Calculated properties

cyclo-[CH(SiI3)CHCHCHCH] on Si-terminated CoSi2(111) by rev-vdW-DF2 → d(C_ads–Si_surf), shortest 2.02 angstrom, d_max(I-Si) within the adsorbate 2.48 angstrom, intra-adsorbate Si–C bond length 1.89 angstrom, largest C-C bond length inside the adsorbate 1.54 angstrom
CH2CH on the Ni/Si-terminated (111) surface of NiSi by rev-vdW-DF2 → d(C_ads–Si_surf), shortest 1.93 angstrom, intra-adsorbate C–H bond length 1.10 angstrom, C–C bond length in the adsorbate 1.55 angstrom